Calculated properties

| formula | functional | remark | step-edge diffusion hop rate per path along the lower side of the step at 25 °C [s⁻¹] | step-edge diffusion hop rate per path along the lower side of the step at 100 °C [s⁻¹] | step-edge diffusion hop rate per path along the lower side of the step at 250 °C [s⁻¹] | step-edge diffusion hop rate per path along the lower side of the step at 400 °C [s⁻¹] |
|---|---|---|---|---|---|---|
| a single Sn adatom at a B step (with a triangular microfacet) of Pt(111) | transition-state theory on r2SCAN+rVV10 with PBEsol's prefactor | this method missed its lab check on barriers; the slab's magnetism may be an artefact | 420000 | 8.7e+06 | 2.8e+08 | 1.9e+09 |